DFT results

r2SCAN+rVV10 predicts that GdBi<sub>3</sub>O<sub>4</sub>Cl<sub>4</sub> (#25) has a 6p orbital population per Bi atom (occupied states) of 1.3, a band center ε_6p − E<sub>VBM</sub> of occupied Bi states of -3.32 eV, a 2p orbital population per O atom (occupied states) of 4.9, a band center ε_2p − E<sub>VBM</sub> of occupied O states of -2.37 eV, a 3p orbital population per Cl atom (occupied states) of 5.5 and a band center ε_3p − E<sub>VBM</sub> of occupied Cl states of -1.69 eV.

DFT (r2SCAN) predicts that NdRh4B4 (P42/nmc) has a 5d orbital population per Nd atom (occupied states) of 2.1, a barycentre of the filled part of the Nd 5d band referenced to the Fermi energy of -3.54 eV, a 4d orbital population per Rh atom (occupied states) of 8.1, a barycentre of the filled part of the Rh 4d band referenced to the Fermi energy of -3.46 eV, a 2p orbital population per B atom (occupied states) of 2.4 and a barycentre of the filled part of the B 2p band referenced to the Fermi energy of -4.56 eV.

DFT (r2SCAN) predicts that the nickel germanide Ni<sub>3</sub>Ge (#225) has a 3d orbital population per Ni atom (occupied states) of 8.9, a barycentre of the filled part of the Ni 3d band referenced to the Fermi energy of -1.95 eV, a 4s orbital population per Ge atom (occupied states) of 1.4, a barycentre of the filled part of the Ge 4s band referenced to the Fermi energy of -10.23 eV, a 4p orbital population per Ge atom (occupied states) of 3.2 and a barycentre of the filled part of the Ge 4p band referenced to the Fermi energy of -4.93 eV.

r2SCAN+U predicts that PbCo3(P2O7)2 (P21/c) has a 6s orbital population per Pb atom (occupied states) of 2.0, a band center ε_6s − E<sub>VBM</sub> of occupied Pb states of -5.52 eV, a 6p orbital population per Pb atom (occupied states) of 0.8, a band center ε_6p − E<sub>VBM</sub> of occupied Pb states of -4.21 eV, a 3d orbital population per Co atom (occupied states) of 7.2 and a band center ε_3d − E<sub>VBM</sub> of occupied Co states of -2.32 eV.

DFT (r2SCAN) gives CaTiO<sub>3</sub> (calcium titanium trioxide) (#63) a 3d orbital population per Ti atom (occupied states) of 2.0, a band center ε_3d − E<sub>VBM</sub> of occupied Ti states of -3.28 eV, a 2p orbital population per O atom (occupied states) of 5.1 and a band center ε_2p − E<sub>VBM</sub> of occupied O states of -2.20 eV.

DFT (r2SCAN) predicts that UNi4Sn (F-43m) has a 5s orbital population per Sn atom (occupied states) of 1.2, a barycentre of the filled part of the Sn 5s band referenced to the Fermi energy of -8.25 eV, a 5p orbital population per Sn atom (occupied states) of 2.6 and a barycentre of the filled part of the Sn 5p band referenced to the Fermi energy of -3.96 eV.

DFT (r2SCAN) gives Mg3Fe2Ga (Fd-3m) a 3d orbital population per Fe atom (occupied states) of 6.8, a barycentre of the filled part of the Fe 3d band referenced to the Fermi energy of -2.70 eV, a 4s orbital population per Ga atom (occupied states) of 1.5, a barycentre of the filled part of the Ga 4s band referenced to the Fermi energy of -7.12 eV, a 4p orbital population per Ga atom (occupied states) of 3.3 and a barycentre of the filled part of the Ga 4p band referenced to the Fermi energy of -3.32 eV.

DFT (r2SCAN) gives the indium gallium chromium selenide InGa<sub>2</sub>CrSe<sub>6</sub> (#15) a 3d orbital population per Cr atom (occupied states) of 4.7, a band center ε_3d − E<sub>VBM</sub> of occupied Cr states of -2.35 eV, a 4p orbital population per Se atom (occupied states) of 4.5 and a band center ε_4p − E<sub>VBM</sub> of occupied Se states of -2.66 eV.

r2SCAN+U gives Na2Cu3(SeO3)4·4H2O (P21/c) a 3d orbital population per Cu atom (occupied states) of 9.2, a band center ε_3d − E<sub>VBM</sub> of occupied Cu states of -3.09 eV, a 1s orbital population per H atom (occupied states) of 0.4, a band center ε_1s − E<sub>VBM</sub> of occupied H states of -7.08 eV, a 4p orbital population per Se atom (occupied states) of 2.1 and a band center ε_4p − E<sub>VBM</sub> of occupied Se states of -4.68 eV.

r2SCAN+rVV10 predicts that the cesium silver lead bromide Cs<sub>3</sub>Ag<sub>2</sub>PbBr<sub>9</sub> (#164) has a 5p orbital population per Cs atom (occupied states) of 6.0, a barycentre of the filled part of the Cs 5p band referenced to the Fermi energy of -7.36 eV, a 4d orbital population per Ag atom (occupied states) of 9.7, a barycentre of the filled part of the Ag 4d band referenced to the Fermi energy of -3.44 eV, a 6s orbital population per Pb atom (occupied states) of 1.8 and a barycentre of the filled part of the Pb 6s band referenced to the Fermi energy of -7.32 eV.

DFT (r2SCAN) gives La3Mg2Au3In (Amm2) a 5s orbital population per In atom (occupied states) of 1.3, a barycentre of the filled part of the In 5s band referenced to the Fermi energy of -5.44 eV, a 5p orbital population per In atom (occupied states) of 2.5 and a barycentre of the filled part of the In 5p band referenced to the Fermi energy of -2.02 eV.

DFT (r2SCAN) predicts that Sc<sub>3</sub>Rh<sub>4</sub>Sn intermetallic (#166) has a 5p orbital population per Sn atom (occupied states) of 2.9 and a barycentre of the filled part of the Sn 5p band referenced to the Fermi energy of -4.09 eV.

DFT (r2SCAN) gives AgCrGeSe<sub>3</sub> (#63) a 4p orbital population per Ge atom (occupied states) of 2.2, a 4p orbital population per Se atom (occupied states) of 4.6 and a band center ε_4p − E<sub>VBM</sub> of occupied Se states of -2.82 eV.

r2SCAN+rVV10 predicts that C<sub>10</sub>H<sub>16</sub>BrCuN<sub>4</sub>Se<sub>2</sub> (#15) has a 2p orbital population per N atom (occupied states) of 2.9, a band center ε_2p − E<sub>VBM</sub> of occupied N states of -6.93 eV, a 1s orbital population per H atom (occupied states) of 0.6, a band center ε_1s − E<sub>VBM</sub> of occupied H states of -6.80 eV, a 3d orbital population per Cu atom (occupied states) of 9.8 and a band center ε_3d − E<sub>VBM</sub> of occupied Cu states of -0.86 eV.

r2SCAN+U predicts that szomolnokite (FeSO4·H2O) (C2/c) has a 3d orbital population per Fe atom (occupied states) of 6.2, a band center ε_3d − E<sub>VBM</sub> of occupied Fe states of -3.09 eV, a 1s orbital population per H atom (occupied states) of 0.3, a band center ε_1s − E<sub>VBM</sub> of occupied H states of -9.02 eV, a 3p orbital population per S atom (occupied states) of 1.2 and a band center ε_3p − E<sub>VBM</sub> of occupied S states of -7.77 eV.

r2SCAN+rVV10 gives Ta2MoTe2S4 (P3m1) a 5d orbital population per Ta atom (occupied states) of 3.8, a 4d orbital population per Mo atom (occupied states) of 5.5, a barycentre of the filled part of the Mo 4d band referenced to the Fermi energy of -2.21 eV, a 5s orbital population per Te atom (occupied states) of 1.8, a barycentre of the filled part of the Te 5s band referenced to the Fermi energy of -11.21 eV and a 5p orbital population per Te atom (occupied states) of 4.0.

DFT (r2SCAN) gives Zr2Mn3Ge (C2/m) a 4p orbital population per Ge atom (occupied states) of 3.3 and a barycentre of the filled part of the Ge 4p band referenced to the Fermi energy of -3.62 eV.

r2SCAN+U gives the cesium iron aluminum fluoride CsFeAlF<sub>6</sub> (#62) a 2p orbital population per F atom (occupied states) of 5.7 and a band center ε_2p − E<sub>VBM</sub> of occupied F states of -5.38 eV.

DFT (r2SCAN) predicts that CaAu<sub>2</sub>Al intermetallic (#166) has a 5d orbital population per Au atom (occupied states) of 9.7, a barycentre of the filled part of the Au 5d band referenced to the Fermi energy of -5.10 eV, a 3p orbital population per Al atom (occupied states) of 2.8 and a barycentre of the filled part of the Al 3p band referenced to the Fermi energy of -3.20 eV.

DFT (r2SCAN) gives VFe2AlB4 (Pmmm) a 3d orbital population per V atom (occupied states) of 3.9, a barycentre of the filled part of the V 3d band referenced to the Fermi energy of -3.40 eV, a 3d orbital population per Fe atom (occupied states) of 6.9, a barycentre of the filled part of the Fe 3d band referenced to the Fermi energy of -2.70 eV, a 3p orbital population per Al atom (occupied states) of 2.2 and a barycentre of the filled part of the Al 3p band referenced to the Fermi energy of -4.83 eV.

r2SCAN+rVV10 predicts that PbRuF7 (P-1) has a 2p orbital population per F atom (occupied states) of 5.5 and a band center ε_2p − E<sub>VBM</sub> of occupied F states of -3.00 eV.

DFT (r2SCAN) predicts that Y<sub>3</sub>Zn<sub>2</sub>Al<sub>7</sub> intermetallic (#166) has a 4d orbital population per Y atom (occupied states) of 2.3, a barycentre of the filled part of the Y 4d band referenced to the Fermi energy of -2.15 eV, a 3d orbital population per Zn atom (occupied states) of 9.9, a barycentre of the filled part of the Zn 3d band referenced to the Fermi energy of -8.26 eV, a 3p orbital population per Al atom (occupied states) of 2.4 and a barycentre of the filled part of the Al 3p band referenced to the Fermi energy of -3.69 eV.

r2SCAN+rVV10 predicts that the potassium silver vanadium selenide KAg<sub>3</sub>VSe<sub>4</sub> (#215) has a 3p orbital population per K atom (occupied states) of 6.0, a barycentre of the filled part of the K 3p band referenced to the Fermi energy of -14.65 eV, a 4d orbital population per Ag atom (occupied states) of 9.8, a barycentre of the filled part of the Ag 4d band referenced to the Fermi energy of -4.25 eV, a 3d orbital population per V atom (occupied states) of 3.8 and a barycentre of the filled part of the V 3d band referenced to the Fermi energy of -2.67 eV.

DFT (r2SCAN) predicts that the hafnium iron boride Hf<sub>3</sub>FeB<sub>7</sub> (#63) has a 5d orbital population per Hf atom (occupied states) of 3.0, a barycentre of the filled part of the Hf 5d band referenced to the Fermi energy of -3.92 eV, a 3d orbital population per Fe atom (occupied states) of 6.8, a barycentre of the filled part of the Fe 3d band referenced to the Fermi energy of -2.67 eV, a 2p orbital population per B atom (occupied states) of 2.5 and a barycentre of the filled part of the B 2p band referenced to the Fermi energy of -5.30 eV.

DFT (r2SCAN) gives Sc<sub>3</sub>Ni<sub>2</sub>In<sub>4</sub> intermetallic (#174) a 3d orbital population per Sc atom (occupied states) of 1.9, a barycentre of the filled part of the Sc 3d band referenced to the Fermi energy of -1.88 eV, a 3d orbital population per Ni atom (occupied states) of 8.9, a barycentre of the filled part of the Ni 3d band referenced to the Fermi energy of -2.00 eV, a 5s orbital population per In atom (occupied states) of 1.1 and a barycentre of the filled part of the In 5s band referenced to the Fermi energy of -6.17 eV.

DFT (r2SCAN) predicts that Zr<sub>2</sub>TiNiPd<sub>3</sub>As<sub>4</sub> (#6) has a 4d orbital population per Zr atom (occupied states) of 3.1, a barycentre of the filled part of the Zr 4d band referenced to the Fermi energy of -2.98 eV, a 3d orbital population per Ti atom (occupied states) of 2.9, a barycentre of the filled part of the Ti 3d band referenced to the Fermi energy of -2.20 eV, a 3d orbital population per Ni atom (occupied states) of 8.9 and a barycentre of the filled part of the Ni 3d band referenced to the Fermi energy of -2.05 eV.

DFT (r2SCAN) predicts that BaRhSn intermetallic (#12) has a 5p orbital population per Ba atom (occupied states) of 6.0, a barycentre of the filled part of the Ba 5p band referenced to the Fermi energy of -13.58 eV, a 4d orbital population per Rh atom (occupied states) of 8.6, a barycentre of the filled part of the Rh 4d band referenced to the Fermi energy of -1.91 eV, a 5s orbital population per Sn atom (occupied states) of 1.6 and a barycentre of the filled part of the Sn 5s band referenced to the Fermi energy of -7.24 eV.

DFT (r2SCAN) gives Sr2CoGa3 (P63/mmc) a 3d orbital population per Co atom (occupied states) of 7.7, a barycentre of the filled part of the Co 3d band referenced to the Fermi energy of -2.21 eV, a 4s orbital population per Ga atom (occupied states) of 1.3, a barycentre of the filled part of the Ga 4s band referenced to the Fermi energy of -5.99 eV, a 4p orbital population per Ga atom (occupied states) of 2.6 and a barycentre of the filled part of the Ga 4p band referenced to the Fermi energy of -2.29 eV.

r2SCAN+rVV10 gives the lead mercury bromide Pb<sub>3</sub>HgBr<sub>6</sub> (#11) a 6s orbital population per Pb atom (occupied states) of 2.0, a band center ε_6s − E<sub>VBM</sub> of occupied Pb states of -6.86 eV, a 6p orbital population per Pb atom (occupied states) of 1.4, a 5d orbital population per Hg atom (occupied states) of 10, a band center ε_5d − E<sub>VBM</sub> of occupied Hg states of -4.85 eV and a 4p orbital population per Br atom (occupied states) of 5.4.

DFT (r2SCAN) predicts that Ti<sub>3</sub>Cu<sub>2</sub>Au<sub>2</sub> intermetallic (#139) has a 3d orbital population per Ti atom (occupied states) of 2.9, a barycentre of the filled part of the Ti 3d band referenced to the Fermi energy of -1.65 eV, a 3d orbital population per Cu atom (occupied states) of 9.7, a barycentre of the filled part of the Cu 3d band referenced to the Fermi energy of -3.27 eV, a 5d orbital population per Au atom (occupied states) of 9.6 and a barycentre of the filled part of the Au 5d band referenced to the Fermi energy of -5.44 eV.

r2SCAN+rVV10 predicts that C<sub>8</sub>H<sub>16</sub>CuF<sub>6</sub>N<sub>4</sub>O<sub>4</sub>V (#13) has a 2p orbital population per F atom (occupied states) of 5.6 and a band center ε_2p − E<sub>VBM</sub> of occupied F states of -4.63 eV.

r2SCAN+rVV10 gives CsInP<sub>2</sub>Se<sub>7</sub> (#5) a 4p orbital population per Se atom (occupied states) of 4.4 and a band center ε_4p − E<sub>VBM</sub> of occupied Se states of -2.17 eV.